Computed values

With r2SCAN+rVV10, we obtain for O$_3$RhTl$_3$ in P2$_1$/m, no. 11 a number of electrons in occupied 6s states per Tl atom of 1.5, an occupied Tl 6s band center relative to the Fermi level of -5.06 eV, a number of electrons in occupied 6p states per Tl atom of 0.9, an occupied Tl 6p band center relative to the Fermi level of -4.43 eV, a number of electrons in occupied 4d states per Rh atom of 7.3 and an occupied Rh 4d band center relative to the Fermi level of -2.47 eV.
With r2SCAN, we obtain for B$_{12}$CaY in P4/mmm, no. 123 a reflection dip wavelength λ$_{dip}$ of 730 nm and a dip reflectance of 8 %.
Calculations on AlGeZr$_4$ in I422, no. 97 with r2SCAN yield a density of states at the Fermi energy of 0.75 per eV per atom.
Calculations on Cu$_4$TiVZn$_2$ in P4/mmm, no. 123 with r2SCAN yield a Ti-3d N(E$_F$) per eV per Ti atom of 1.12, a V-3d N(E$_F$) per eV per V atom of 1.21, a Cu-3d N(E$_F$) per eV per Cu atom of 0.11 and a Zn-3d N(E$_F$) per eV per Zn atom of 0.009.
With r2SCAN, we obtain for B$_3$ScTa in Cmcm, no. 63 a free-carrier plasma frequency of 4.80 eV, a square root of the mean-square Fermi velocity of 5.79 ×10⁵ m/s, a product of resistivity and mean free path of 13.0 ×10⁻¹⁶ Ω m², a plasma frequency along the direction where it is lowest of 3.92 eV, a plasma frequency along the direction where it is highest of 6.12 eV and a resistivity scaling figure of merit ρλ for the best axis of 7.95 ×10⁻¹⁶ Ω m².
Calculations on CdIn$_4$P$_4$Se in R3m, no. 160 with r2SCAN+rVV10 yield an energy separation ΔE to the next valence band of 0.00 eV.
Calculations on La$_2$PdRu in Amm2, no. 38 with r2SCAN yield a stiffness coefficient c$_{11}$ of 79.3 GPa, a stiffness coefficient c$_{12}$ of 56.9 GPa, a stiffness coefficient c$_{13}$ of 69.9 GPa, a stiffness coefficient c$_{22}$ of 78.8 GPa, a stiffness coefficient c$_{23}$ of 54.3 GPa and a stiffness coefficient c$_{33}$ of 94.9 GPa.
Calculations on GeMgSe$_4$Tl$_2$ in I-42m, no. 121 with r2SCAN+rVV10 yield a number of electrons in occupied 6s states per Tl atom of 1.8, a centroid of the occupied Tl 6s PDOS (E$_{VBM}$ = 0) of -4.56 eV, a number of electrons in occupied 6p states per Tl atom of 1.1, a number of electrons in occupied 4s states per Ge atom of 1.3, a centroid of the occupied Ge 4s PDOS (E$_{VBM}$ = 0) of -9.54 eV and a number of electrons in occupied 4p states per Ge atom of 2.3.
Calculations on B$_4$Mo$_3$Ti in Amm2, no. 38 with r2SCAN yield a stiffness coefficient c$_{11}$ of 577 GPa, a stiffness coefficient c$_{12}$ of 178 GPa, a stiffness coefficient c$_{13}$ of 166 GPa, a stiffness coefficient c$_{22}$ of 517 GPa, a stiffness coefficient c$_{23}$ of 186 GPa and a stiffness coefficient c$_{33}$ of 550 GPa.
Calculations on C8H20BNaO4 in P21212 with r2SCAN+rVV10 yield a shortest H–C bond length of 1.09 Å, a shortest C–O bond length of 1.41 Å, a shortest B–O bond length of 1.47 Å and a shortest Na–O bond length of 2.25 Å.
Calculations on K$_2$PbSe$_4$U in P2/m, no. 10 with r2SCAN+rVV10 shifted to the HSE06 gap yield a refractive index at 589 nm for light polarized nearly perpendicular to the ab plane of 2.34, a refractive index for 589 nm light polarised at an angle of 5° to the a-axis of 2.63 and an index of refraction along b at a wavelength of 589 nm of 2.67.
With r2SCAN+rVV10, we obtain for Sr3ZnO in Pm-3m a density of states at the Fermi energy of 0.75 per eV per atom.